DFT results

clean Si(001)-2×1, band of the bend of H bonded to Si and Sn (the lower in wavenumber of 2 such; one mode per cell) at the reacting site after the step SnH4(g) → SnH3* + H* (at neighbouring atoms of two dimers in one row (bare Si and bare Ge)), 2.4 nm² cell; PBEsol (remark: the product may have lower forms; less sure, as it couples to atoms that were held); harmonic vibrational wavenumber ν̃ 532 cm^-1